Simulation summary

Compound, Functional, Remark, Energy penalty for substitutional occupancy by F relative to its most stable state there [eV], Energy of F in the interstitial position above its ground-state configuration there [eV]
F diffusion along the Σ11 (113)[1-10] symmetric tilt grain boundary in bcc Mo, DFT-PBEsol, the same calculation in r2SCAN missed its lab check, 0.67, 0.00